Computed values

1. hydroxyl-terminated monoclinic HfO2(-111) with 2.3 terminal and 2.3 bridged OH per nm², band of the antisymmetric Hf-O stretch of O bonded to three Hf (mixed with the antisymmetric Hf-O stretch of O bonded to two Hf; one mode per cell) at the reacting site after the step O-H* + O-HfCl3* → (O)2HfCl2* + HCl (earlier: HfCl4 binds at O-H and loses Cl as HCl), 1.3 nm² cell: r2SCAN+rVV10 (remark: not checked against measurements; the product may have lower forms; less sure, as it couples to atoms that were held) infrared intensity I_⊥ (per cell, field perpendicular to the surface plane) 12 km/mol
2. M-phase (P21/c) ZrO2 (011) film with 8 layers of metal ions and vacuum on both sides, at -1.5% biaxial strain, bare: one-shot HSE06 on r2SCAN+rVV10 orbitals and geometries (remark: not checked against measurements; the k-mesh can miss a band edge) average ionization potential of the two surfaces 7.83 eV, mean electron affinity of the two faces 2.42 eV, calculated energy band gap (counting any surface states) 5.41 eV
3. glassy AlF3, reaction Al* + F* + H2(g) → AlH* + HF(g) at a top Al atom (originally bonded to 5 F), 1.39 nm² cell: ωB97M-V//r2SCAN+rVV10 (remark: not checked against measurements; one site of one small amorphous model) ligand-uptake reaction energy 1.69 eV
4. fluorinated (0001)-oriented alpha-phase Al2O3, fluorine areal density 15.3×10¹⁴ cm⁻², reaction Al(NMe2)2* + F* + HNMe2(g) → Al(NMe2)3* + HF(g) at a top Al atom (originally bonded to 3 O and 3 F), 1.37 nm² cell: ωB97M-V//r2SCAN+rVV10 (remark: not checked against measurements; a state may be metastable; the last uptake includes an O atom's return to its site) ligand-uptake reaction energy 2.09 eV